DFT results

F on As's site in free-standing monolayer arsenene (buckled honeycomb) by dielectric-dependent range-separated hybrid r2SCAN => most stable charge with Fermi level in mid gap 0.00 e, highest stable charge 1 e, lowest stable charge -1 e
amorphous InGaZnO_x (In/Ga/Zn molar ratio 1/3/6), Ga atom (bonded to 4 O; 3.49 Å from the defect) at an O vacancy holding one H (charge +1; as H on metal; the missing O was bonded to 2 Ga and 2 Zn; nearest metals Zn at 1.8 Å, Ga at 1.9 Å, Ga at 2.4 Å, Zn at 2.4 Å and Ga at 3.5 Å) by r2SCAN (remark: not checked against measurements; a learned potential made the glass; without the cell's charged background, about 0.2 eV higher per unit of positive charge; with the core hole its sign may differ) => initial-state Ga 1s binding-energy shift (relative to its element's mean in the defect-free film) 0.18 eV, initial-state Ga 1s binding-energy shift (relative to the same atom without the defect) 0.02 eV
gas-phase dissociation Co(NH2)(iPr-amd) → Co(iPr-amd) + NH2, iPr-amd: N,N'-diisopropylacetamidinato by r2SCAN-D4//ωB97X-D3(BJ) (remark: not checked against measurements) => bond dissociation energy at 0 K 3.62 eV
breaking of the Si-N bond by H₂PO₄⁻(aq) in SiN_x modeled as the cluster Si(OH)F₂-NHSiH₃, 3 further explicit waters, etchant at 1 mol/L, associative path by B3LYP-D4/C-PCM (remark: this method missed its lab check; ωB97M-V's Si-N barriers are far below those from measured etch rates) => Gibbs energy rise at 25 °C (between the two points that set ωB97M-V's barrier) 17.1 kJ/mol
substitutional Ge on the Ru site in amorphous Ru₇₂B₂₈, mean over sites by RPBE on r2SCAN geometries (remark: not checked against measurements; a learned potential made the glass; some hops don't start from their lowest state; some hops differ from the host atom's; sites were chosen for an easy hop of the host's atom) => binding energy to a neighbouring Ru vacancy (positive if they attract) 0.35 eV
rhombohedral LaAlO₃, (F(O)–v(Al)) defect complex, charge -2 by r2SCAN (remark: such values missed their lab check, which had only other elements) => initial-state Al 2p binding-energy shift from the perfect crystal (one atom 3.9 Å from the defect's centre) -0.46 eV, initial-state Al 2p binding-energy shift from the perfect crystal (one atom 4.0 Å from the defect's centre) -0.46 eV, initial-state Al 2p binding-energy shift from the perfect crystal (one atom 4.8 Å from the defect's centre) -0.46 eV
H₂SO₅-mediated oxidation of the silicon model compound Si(SiH₃)₂(OH)–H at the Si–H bond in aqueous solution, 3 further explicit waters, etchant at 1 mol/L, its parts already together, multistep oxidation by ωB97M-V/SMD//B3LYP-D4 (remark: this method missed its lab check) => gas-phase electronic part of the Gibbs energy barrier at 25 °C 23.7 kJ/mol, continuum solvation part of the Gibbs energy barrier at 25 °C 46.7 kJ/mol, zero-point part of the Gibbs energy barrier at 25 °C -2.2 kJ/mol, thermal enthalpy part of the Gibbs energy barrier at 25 °C 1.6 kJ/mol, entropic (-TΔS) part of the Gibbs energy barrier at 25 °C 49.7 kJ/mol
amorphous In-Ga-Zn oxide (In:Ga:Zn = 1:4:1), In atom (bonded to 5 O; 3.27 Å from the defect) at an O vacancy holding one H (charge -1; as H on metal; the missing O was bonded to 3 Ga; nearest metals Ga at 1.6 Å, Ga at 1.7 Å, Ga at 2.1 Å, Ga at 3.4 Å and Ga at 3.5 Å) by r2SCAN (remark: not checked against measurements; a learned potential made the glass; metals trap two of the electrons, and in HSE06 such forms are almost never as stable as charge +1; without the cell's charged background, about 0.2 eV higher per unit of positive charge; with the core hole its sign may differ) => initial-state In 1s binding-energy shift (relative to its element's mean in the defect-free film) 0.13 eV, initial-state In 1s binding-energy shift (relative to the same atom without the defect) 0.09 eV
heavily titanium-doped GaN (P63mc, 6.25% of the gallium replaced, 2.7×10²¹ dopant atoms/cm³), periodic array of neutral dopants, at the undoped r2SCAN lattice, site symmetry m, no spin-orbit coupling by r2SCAN (remark: not checked against measurements; another form is close in energy, and other methods may prefer it; one dopant per cell can't show mixed charge states; dopant states pin the Fermi level, so the carrier count is an estimate) => number of free electrons per dopant 0.10
α-Al2O3 (space group R-3c), La on Al's site next to interstitial O, charge +1, spin 1/2, about C1 symmetry, nucleus: La with 11 O at 2.12 to 3.04 Å, part of the defect, 2.56 Å from the atom with the most spin by HSE06 (remark: the isotropic part lacks core polarization) => isotropic ¹³⁹La hyperfine coupling a -22.0 MHz, axial ¹³⁹La hyperfine coupling b (A∥ = a + 2b) -1.15 MHz
hydroxylated (001) surface of anatase TiO₂ with 4.7 terminal OH groups per nm², surface Ti atom (bonded to 6 O; 1.5 Å below the adsorbate-free surface's top heavy atom; Ti-O 1.83 to 2.18 Å) beside intact adsorbed ZrCl4, coverage 0.78 per nm² by r2SCAN ΔSCF on r2SCAN+rVV10 geometries (remark: its lab check passed, but had no case like this; the real surface's full reconstruction is left out; its calibration, in a metal, may not carry over; less sure, as electrons probably drifted into a level that the hole pulls down; less sure for a transition metal in a compound) => core-level Ti 2p3/2 binding energy (from the vacuum level of the adsorbate-free surface, calibrated to one measured line) 463.50 eV
neutral Al–O bond hydrolysis in Al(OH)F(H₂O)–OAl(OH)₂(H₂O) (Al₂O₃ cluster model) in water, 3 further explicit waters, in pure water, hydrolysis by PBE0-D3(BJ)/SMD//B3LYP-D4 (remark: this method missed its lab check; the change with temperature is unreliable; the metal has fewer neighbors than in many solids, so may react far more easily than its film; the metal may hold too few waters; ωB97M-V's barriers on metals are below measured ones; forms with a further bridge, which can be much lower, were left out) => log10 of the Eyring rate per bond in s⁻¹ (80 °C, in pure water) 7.6